DFT results

With DD-PBE0 on HSE06 geometries, we obtain for O on N's site next to Si on B's site in h-BN (space group P63/mmc) (at the measured lattice, charge +1, spin 1/2, about Cs symmetry, nucleus: B with 2 N at 1.40 to 1.43 Å and 1 O at 1.47 Å, 2.68 Å from the atom with the most spin, mean of 2 alike) an isotropic hyperfine parameter a for ¹¹B of -1.39 MHz, an axial part b of the boron-11 hyperfine tensor (where A∥ = a + 2b) of 0.83 MHz, a ¹¹B quadrupolar coupling constant CQ of -3.40 MHz and a N↑ − N↓ in the atom's Voronoi cell of 0.005 electrons.